Computed values

- Ba3Ti3O8 in #12, +2% [100] uniaxial strain: DFT-PBE longest distance from O to its first shell of neighbours 2.085 Å, mean transverse strain -0.422 %